{"formula": "alpha-quartz silicon dioxide", "sg": "P3_221", "case": "Li interstitial defect next to B substituting for Si, charge 0, atom: Li with 4 O at 1.87 to 2.05 Å and 1 B at 2.42 Å, part of the defect", "xc": "PBEsol ΔSCF on r²SCAN geometries", "remark": "such values missed their lab check, which had only other elements", "Li 1s core-level binding energy shift relative to interstitial Li in charge state +1 [eV]": -1.48}
{"formula": "InGaZnO4 (IGZO)", "sg": "P2/m", "case": "Sn substituting for In next to Li substituting for Zn, Ga and Zn ordered in rows, charge 0, on the In site with 6 O at 2.17 to 2.23 Å, atom: Li with 5 O at 1.96 to 2.42 Å, part of the defect", "xc": "r²SCAN ΔSCF", "remark": "such values missed their lab check, which had only other elements", "ΔE_B(Li 1s) relative to Li_Zn (q = -1) [eV]": 0.34, "initial-state contribution to the Li 1s core-level shift relative to substitutional Li on the Zn site in charge state -1 [eV]": 0.33, "final-state relaxation contribution to the Li 1s BE shift (reference: Li on the Zn sublattice at charge -1) [eV]": 0.01}
{"formula": "wurtzite zinc(II) oxide", "case": "H interstitial defect next to Li substituting for Zn, charge 0, atom: Li with 4 O at 1.87 to 2.28 Å and 3 Zn at 2.61 Å, part of the defect", "xc": "HSE06 ΔSCF on r²SCAN geometries", "remark": "such values missed their lab check, which had only other elements", "ΔE_B(Li 1s) relative to Li_Zn (q = -1) [eV]": 0.83}
{"formula": "diamond cubic silicon", "sg": "Fd-3m", "case": "Li interstitial defect next to a Zn substitutional, charge -1, atom: Li with 1 Zn at 2.33 Å and 9 Si at 2.50 to 2.82 Å, part of the defect", "xc": "HSE06 ΔSCF on r²SCAN geometries", "remark": "such values missed their lab check, which had only other elements; one k-point can split like atoms by about 0.3 eV", "Li 1s core-level binding energy shift relative to interstitial Li in charge state +1 [eV]": -1.20}